First-principles data

CoZnGa4 (Ibam) by DFT (r2SCAN) -> mean Bader basin volume (Co) 12.4 Å³, mean Bader basin volume (Zn) 17.7 Å³, mean Bader basin volume (Ga) 17.4 Å³
monoclinic Ni$_{4}$ZnSb (C2/m, #12) by DFT (r2SCAN) -> mean Bader basin volume (Ni) 11.6 Å³, mean Bader basin volume (Zn) 11.2 Å³, mean Bader basin volume (Sb) 16.5 Å³